Simulation summary

Within PET-OMAD-S (machine-learned potential), AlGa₄NP₄ [P1, no. 1] ((001) biaxial strain, ε = -0.8%) is found to have an energy relative to the unstrained cell of 1.262 meV/atom and a mean in-plane stress, positive in tension of -1.389 GPa.
Cu₂Ga₄In [C2/m, no. 12] (+3% (100) biaxial strain, out-of-plane dimension fixed) was studied in SOGGA (remark: doubtful), where its energy relative to the unstrained cell equals 13.96 meV/atom.